Q: What does r²SCAN give for tetragonal LiTe in P4_2/mcm?
A: The density is 4.04 g cm⁻³, the energy relative to competing phases is 166 meV per atom, the cohesion energy is 2.65 eV per atom and the DOS at the Fermi level is 0.21 per eV per atom.

Q: What does r²SCAN give for orthorhombic F2I2K2Pt in Immm?
A: The density is 4.54 g cm⁻³, the energy relative to competing phases is 111 meV per atom and the cohesion energy is 3.32 eV per atom.

Q: What does r²SCAN give for monoclinic As4Ba2RuV3 in C2/m?
A: The density is 6.30 g cm⁻³, the energy relative to competing phases is 30 meV per atom, the cohesion energy is 4.42 eV per atom and the DOS at the Fermi level is 0.35 per eV per atom.

Task: estimate the r²SCAN result for tetragonal H4K2Mg in I4/mmm.
Answer: density 1.63 g cm⁻³, energy relative to competing phases -12 meV per atom and cohesion energy 2.17 eV per atom